compound; symmetry; case; method; remark; result
orthorhombic C3OTi4; Cmmm, No. 65; -; PBEsol+DMFT; -; "max. long-lived d moment (PM state) 0.032 Bohr magnetons; maximum instantaneous local moment of a d shell 1.500 Bohr magnetons"
monoclinic FeNiSe4; C2/m, No. 12; 2D sheet, 1-layer slab; HSE06 hybrid DFT; -; "electronic density of states near the Fermi level (within about 0.2 eV) 0.184 states/eV per atom; DOS spin polarization near EF 70.07 %; highest spin moment of any atom 2.576 Bohr magnetons"
CaAuInGa; C2/m; (110) surface, 8.2 Å film; HSE06 hybrid DFT; -; work function φ 3.06 eV
alpha-Ge3N4; -; vanadium dopant on a Ge site (site 2 of 2), 1/12 substitution; r2SCAN+D3(BJ); -; "total magnetization of the cell 1 Bohr magnetons; highest spin moment of any atom 0.801 Bohr magnetons"
monoclinic I5Na4Rb; C2/m, No. 12; neutral V_I center (next to 4 Na and 2 Rb), supercell of 30 atoms; DFT-LDA; doubtful: the moment doesn't fit the electron count, so bands are partly filled on this k-mesh; "total magnetization of the cell 0.750 Bohr magnetons; highest spin moment of any atom 0.169 Bohr magnetons"
tetragonal AsNiO4; I41md, No. 109; (100) surface plane, 9.3 Å slab; DFT (PBEsol); -; highest spin moment of any atom 0.791 Bohr magnetons
monoclinic Ag5Br2F3; C2/m, No. 12; (100) surface plane, 5.1 Å slab; DFT (PBEsol); -; E_surf 0.24 J/m²
monoclinic Al4AsGa4Sb7; Cm, No. 8; -; DFT-LDA; -; "calculated widest DOS gap near the Fermi level EF 0.250 eV; calculated energy of the lowest unoccupied state relative to the highest occupied state 0.250 eV"
monoclinic CdCsInP2; C2/m, No. 12; (100) surface plane, 6.8 Å slab; sX-LDA; -; electron affinity (EA) 2.68 eV
rhombohedral Pd2Te3; R-3c, No. 167; (10-11) surface plane, 5.8 Å slab; r2SCAN meta-GGA; -; electronic density of states near the Fermi level (within about 0.2 eV) 0.622 states/eV per atom
PdGa; P213; (001) surface, 9.8 Å film; r2SCAN meta-GGA; -; "mean nearest-neighbor separation 2.543 Å; geometric slab thickness excluding atomic radii 7.988 Å; shortest interatomic distance d_min 2.509 Å"
monoclinic N9Ta16V2; C2/m, No. 12; intermediate pair configuration; HSE06 hybrid DFT; -; electronic density of states near the Fermi level (within about 0.4 eV) 0.307 states/eV per atom
orthorhombic GaIr4La2Si3; C222, No. 21; Ca_La center, 1/6 substitution; HSE06 hybrid DFT; -; electronic density of states near the Fermi level (within about 0.4 eV) 0.398 states/eV per atom
orthorhombic BrClCo2Te2; Pmm2, No. 25; 2D sheet, 2-layer-thick film; r2SCAN+rVV10; doubtful; work function φ 6.39 eV
tetragonal Ca2CuLa; P4mm, No. 99; Au_Cu center, 1/8 substitution; DFT (PBEsol); -; electronic density of states near the Fermi level (within about 0.4 eV) 1.141 states/eV per atom
monoclinic As2Ga3InSb2; C2, No. 5; Al_In center, 1/4 substitution; r2SCAN meta-GGA; -; substitutional energy -0.26 eV